Calculated properties

Crystal, Symmetry, Case, Theory, Remark, Result
InBAlAs3, "Cm, #8", -, PBE+D3(BJ), -, formation energy -0.1 eV per atom
SiSn, Pmma, -3.6% biaxial strain in the (100) plane, vdW-DF-C09, without LO-TO splitting, highest-frequency Γ mode without LO–TO splitting 409 cm⁻¹